Calculated properties

According to HSE06 on r²SCAN geometries, an O atom (bonded to 3 In and 1 Zn; 2.82 Å from the defect) at an O vacancy (charge 0; the missing O was bonded to 3 In and 1 Zn; nearest metals In at 1.7 Å, Zn at 1.8 Å, In at 2.1 Å, In at 2.6 Å and Zn at 3.5 Å) in amorphous oxide with a metal composition of In:Ga:Zn = 2:1:2 (remark: such values missed their lab check; a learned potential made the glass) has an oxygen-17 quadrupolar coupling C_Q of -2.96 MHz. According to LC-ωPBE-D3(BJ)/SMD//B3LYP-D4, the wet-etch step in which aqueous F⁻ breaks the Ga-N bond of the GaN cluster model Ga(NH$_{2}$)$_{2}$(NH$_{3}$)-NHGa(NH$_{2}$)$_{2}$(NH$_{3}$) (3 added explicit waters, c(etchant) = 1 mol/L, via initial addition of the new group to the metal) (remark: this method missed its lab check; the metal has fewer neighbors than in many solids, so may react far more easily than its film; the metal may hold too few waters; ωB97M-V's barriers on metals are below measured ones; forms with a further bridge, which can be much lower, were left out) has a maximum Gibbs energy rise from the reactants or any minimum to a later transition state at 25 °C of 61.1 kJ/mol and a log10 of the Eyring rate constant per bond (s⁻¹) at 25 °C and 1 M etchant of 2.1. At the harmonic transition-state theory on rev-vdW-DF2 level, the reaction Al(dmap)Cl* → Al(dmap)* + Cl* on Al/Cu-terminated θ-CuAl2(101) (dmap: 1-dimethylamino-2-propoxide) (remark: this method missed its lab check on barriers) shows a log10 k$_{fwd}$ (s⁻¹) at 200 °C of 7.1, a log10 k$_{fwd}$ (s⁻¹) at 300 °C of 8.1, a log10 k$_{fwd}$ (s⁻¹) at 400 °C of 8.8 and a log10 of the reverse reaction rate per site in s⁻¹ at unit coverages and 300 °C of 9.9. At the r²SCAN level, an O atom (bonded to 3 In and 1 Zn; 3.36 Å from the defect) at interstitial H (charge +1; as a hydroxyl; nearest metals Zn at 2.5 Å, In at 2.6 Å, In at 2.6 Å, In at 3.3 Å and Zn at 3.4 Å) in amorphous In-Ga-Zn oxide (In:Ga:Zn = 4:1:1) (remark: such values missed their lab check; a learned potential made the glass) shows an oxygen-17 quadrupolar coupling C_Q of -2.75 MHz and an asymmetry parameter of the nuclear quadrupole interaction of 0.34.